Computed values

Crystal; Symmetry; System; Theory; Remark; Result
La6Ga2C; P21/c; -; r²SCAN; -; "per-atom electron population of the occupied Ga(4p) states 2.2; band center ε_4p − E_F of occupied Ga states -1.16 eV; per-atom electron population of the occupied C(2p) states 3.0; band center ε_2p − E_F of occupied C states -2.01 eV"
C₉H₇NOS₂; P2₁/c; -; r²SCAN+rVV10; -; "average C Bader charge 0.16 e; average H Bader charge 0.10 e; average O Bader charge -1.22 e; average N Bader charge -1.30 e; average S Bader charge 0.20 e"
HfTiCu; P4/nmm; -; r²SCAN; -; bulk modulus K 129 GPa
Ca2Pd7Al12; P-6; -; r²SCAN; metallic, and in good metals electrons carry most of the heat; "bulk/shear modulus ratio 3.11; P-wave velocity V_P 5.44 km/s; v_t 2.58 km/s; Debye sound velocity v_D 2.90 km/s; Debye temperature (Θ_D) 337 K; κ_ph,min 0.90 W m-1 K-1"
Y₅Nb₂O₁₂; C2/m; -; r²SCAN; -; "11 component of the elastic stiffness tensor in Voigt notation 279 GPa; 12 component of the elastic stiffness tensor in Voigt notation 99.9 GPa; 13 component of the elastic stiffness tensor in Voigt notation 119 GPa; 22 component of the elastic stiffness tensor in Voigt notation 292 GPa; 23 component of the elastic stiffness tensor in Voigt notation 91.0 GPa; 33 component of the elastic stiffness tensor in Voigt notation 261 GPa"
BaAg2SbCl8; P-1; 121Sb Mössbauer spectrum; r²SCAN+rVV10; -; "Sb IS vs. InSb -6.78 mm/s; eQV_zz(Sb) -1.76 mm/s; electric field gradient V_zz at Sb 4.01 ×10²¹ V/m²; EFG asymmetry (Sb) 0.48"
Y₂NiRu₃; R3̄m; -; r²SCAN; -; "shear modulus μ 51.4 GPa; Young's modulus E 140 GPa; negative ratio of transverse to axial strain 0.36; crystallographic density D_x 8.79 g/cm^3; inverse volume compressibility 165 GPa; universal elastic anisotropy index 0.53"
C8H10Br3NO8Pb; P-1; -; r²SCAN+rVV10; -; "density of states effective mass for electrons 3.7 m0; CB effective density of states at 300 K 1.8e+20 cm⁻³; gap to the next-higher conduction band 0.00 eV; m_h* 6.4 m0; hole DOS mass m_dh 6.4 m0; 300 K effective density of valence-band states N_V 4e+20 cm⁻³"